When B2 PdCu (Pm-3m) is calculated with r²SCAN, the lattice parameter along the a axis is 2.983 angstrom, the theoretical density is 10.63 g/cm3, the average nearest-neighbour interatomic distance is 2.584 angstrom and the average distance between Pd and its 8 nearest neighbours is 2.584 angstrom. In the lab, it shows a = 2.99 Å (CsCl type).